orthorhombic Ca2AgAu2 [Immm] by r²SCAN -> Im ε_inter at ħω = 0.5 eV 68, Im ε_inter at ħω = 0.75 eV 34, Im ε_inter at ħω = 1 eV 17, Im ε_inter at ħω = 1.25 eV 16, Im ε_inter at ħω = 1.5 eV 16, Im ε_inter at ħω = 2 eV 7.4